Calculated properties

crystal & symmetry & case & expt. & theory & remark & result \\
\hline
Sc2S3 & R-3 & at 1 GPa & Sc2S3 (Fddd) at ambient pressure: band gap 2.8 eV & DD-RSH-CAM & - & calculated lowest direct band-gap energy E$_{dir}$ 3.232 eV \\
CaIn3 & Pm-3m & - & - & r2SCAN meta-GGA & - & λ 0.535; electron mean free path λ (300 K) 9.273 nm \\
NiPt5Fe2 & I4/mmm & -2.4% biaxial strain in the (001) plane & - & MACE-MPA-0 (machine-learned potential) & - & wavenumber of the lowest-lying optical phonon at the Brillouin zone centre (negative if imaginary) 62.23 cm^-1 \\
SrCaS$_4$ & P2/c, No. 13 & - & - & DFT-LDA & - & average electron effective mass 0.56 m₀ \\
In4GaP2Sb3 & R3m & +2% biaxial strain in the (0001) plane, other dimensions held & - & DFT-LDA & - & calculated band gap 0.00 eV \\
HfV$_3$C$_2$N$_2$ & P3m1, No. 156 & in the HfTa$_3$C$_2$N$_2$ lattice & - & DFT (PBEsol) & - & density of electronic states g(E) within roughly 0.2 eV on either side of the Fermi level 0.707 states/eV per atom; spin polarisation of the electronic states near the Fermi level 19.15 %; largest local spin magnetic moment μ$_{spin}$ 0.610 μB \\
β-erbium dihydride & - & +2% (110) biaxial strain & - & HSE06 hybrid DFT & - & magnetic moment per atom 1.01 μ_B/atom \\
TaWS3Te & P3m1 & - & - & HSE06+D3(BJ) & without LO-TO splitting & top zone-centre optical mode 414 cm^-1 \\
ZnCd$_3$Se$_2$Te$_2$ & Cmm2, No. 35 & - & - & DFT (PBEsol) & - & E$_f$ -0.47 eV atom⁻¹ \\
SnSiGe$_3$O$_9$ & C2, No. 5 & - & - & HISS & doubtful & average electron effective mass 1.58 m₀ \\
WNb$_3$C$_4$ & P$\bar{6}$m2, No. 187 & - & - & r²SCAN+D3(BJ)-ATM & - & E$_f$ -0.23 eV atom⁻¹ \\
PtCu2 & Fm-3m & - & - & HSE12s & - & density of electronic states g(E) within roughly 0.2 eV on either side of the Fermi level 0.278 states/eV per atom; average band velocity magnitude at E$_F$ 4.437 10⁵ m/s \\